MS1 predicts that the trigonal Mo2Zn (10-10) surface [P-3m1] (19.1 Å thick) has a density of states within about 0.2 eV of the Fermi level of 0.596 states/eV per atom.

PBEsol gives orthorhombic ScPd4Au [Cmmm] a density of states within about 0.2 eV of the Fermi level of 0.392 states/eV per atom.

HSEsol gives the (010) surface of Ni2Si [Pmmn] (3.8 Å film) a density of states within about 0.2 eV of the Fermi level of 0.483 states/eV per atom.

HSE06 gives the monoclinic Sr3Au2Ga4 (0 0 1) surface [C2/m] (16.9 Å thick) a density of states within about 0.2 eV of the Fermi level of 0.401 states/eV per atom.

HISS gives the tetragonal PtGaSi (1 0 1) surface [P4/nmm] (10.1 Å thick) (remark: doubtful) a density of states within about 0.2 eV of the Fermi level of 0.387 states/eV per atom.

r2SCAN+SOC gives the (101) surface of Ba5Ca [P4/mmm] (13.7 Å film) a density of states within about 0.2 eV of the Fermi level of 1.527 states/eV per atom.

LDA gives a (10-10) surface slab of Ti6CuTe2 (thickness: approx. 12 Å, indexing: ordered cell, substitution: Zr for outermost Ti) a density of states within about 0.2 eV of the Fermi level of 1.261 states/eV per atom, a spin polarisation near the Fermi level of -0.07 % and a largest spin moment on one atom of 0.128 μB.

LDA predicts that the hexagonal NbAu2 (10-10) surface [P6/mmm] (16.0 Å thick) has a density of states within about 0.2 eV of the Fermi level of 0.736 states/eV per atom.

HSE06 gives the (11-20) surface of CaScCu2Ga2 [P-3m1] (4.3 Å film) a density of states within about 0.2 eV of the Fermi level of 0.323 states/eV per atom.

optPBE-vdW predicts that a (100) surface slab of Pd2Au2Bi (thickness: approx. 14 Å, indexing: ordered cell, substitution: Pt for outermost Au) (remark: doubtful: the cells may differ in a second way, such as a distortion that only some of them made, so their differences needn't come from the stated change) has a density of states within about 0.2 eV of the Fermi level of 0.568 states/eV per atom.

r2SCAN predicts that the (001) surface of Sc5Sb4Te [I4/m] (5.8 Å film) has a density of states within about 0.2 eV of the Fermi level of 0.440 states/eV per atom.

PBEsol gives the orthorhombic NiSbAs (1 0 0) surface [Pmn21] (9.3 Å thick) a density of states within about 0.2 eV of the Fermi level of 0.470 states/eV per atom.